Computed values

Within GGA-PBE, a (110) surface slab of zirconium monosulfide (~8 Å thick) is found to have a lattice constant a of 5.101 Å, a lattice constant b of 5.542 Å, a mean distance to the nearest neighbour of 2.526 Å and a height between the outermost atoms of 5.554 Å.
Within GGA-PBE, Zr3N2O3 (Cmc21) is found to have a lattice constant a of 3.985 Å, a lattice constant b of 10.78 Å and a lattice constant c of 10.85 Å.
A calcium dopant on a strontium site (Ca_Sr) in cotunnite-type strontium hydride (Pnma, #62) (substitution level 1/8) was studied in GGA-PBEsol, where its lattice constant a equals 6.193 Å, its lattice constant b equals 3.785 Å, its lattice constant c equals 7.133 Å, its mean distance from the doped site to its 9 nearest neighbours equals 2.479 Å and its change in volume per atom equals -2.523 %.
An arsenic dopant on a tellurium site (As_Te) (site 1 of 3) in trigonal W2SeTe3 (P3m1, #156) (As doping level: 8.33%) was studied in rVV10, where its lattice constant a equals 3.532 Å, its lattice constant c equals 13.92 Å, its mean distance from the doped site to its 3 nearest neighbours equals 2.574 Å and its change in volume per atom equals -1.355 %.
A tantalum dopant on a titanium site (Ta_Ti) in α2-trititanium aluminide (biaxial ε∥ = -2.25% on (0001), doping level 1/18) was studied in GGA-PBEsol, where its lattice constant a equals 5.555 Å, its lattice constant c equals 4.670 Å, its mean distance from the doped site to its 12 nearest neighbours equals 2.814 Å and its change in volume per atom equals 0.218 %.
trigonal MgCdZn2S4 (P3m1, #156) was studied in GGA-PBEsol, where its lattice constant a equals 3.912 Å, its lattice constant c equals 12.89 Å, its density equals 3.847 g/cm³, its mean distance to the nearest neighbour equals 2.362 Å and its shortest distance between two atoms equals 2.315 Å.
monoclinic TaGeSi (C2, #5) was studied in GGA-PBEsol, where its lattice constant a equals 4.854 Å, its lattice constant b equals 8.418 Å, its lattice constant c equals 6.651 Å, its density equals 10.33 g/cm³, its mean distance to the nearest neighbour equals 2.599 Å and its β of the conventional cell equals 90.17 °.
trigonal SnSSe (P3m1, #156) was studied in PBE+D3(BJ), where its lattice constant a equals 3.747 Å and its lattice constant c equals 11.83 Å.
An indium dopant on a hafnium site (In_Hf) in trigonal HfZrS2Se2 (P3m1, #156) (25% In-doped, under +2.4% (0001) epitaxial strain) was studied in PBE+D3(BJ), where its lattice constant a equals 3.759 Å, its lattice constant c equals 11.61 Å, its mean distance from the doped site to its 6 nearest neighbours equals 2.707 Å and its change in volume per atom equals -0.677 %.
Within PBE+D3(BJ), Sb substituting for Mo (next to 3 S and 3 Te) in Mo2SSe2Te (P3m1) (25% Sb) is found to have a lattice constant a of 3.316 Å, a lattice constant c of 13.39 Å, a mean distance from the doped site to its 6 nearest neighbours of 2.949 Å and a change in volume per atom of 6.115 %.
rhombohedral Ta2SiS2 (R-3m, #166) was studied in PBE+D3(BJ), where its lattice constant a equals 3.503 Å, its lattice constant c equals 25.66 Å, its density equals 8.295 g/cm³, its mean distance to the nearest neighbour equals 2.500 Å and its mean spacing of the layers equals 8.553 Å.
Within rev-vdW-DF2, WMo3Te8 (P-6m2) is found to have a lattice constant a of 3.535 Å and a lattice constant c of 28.16 Å.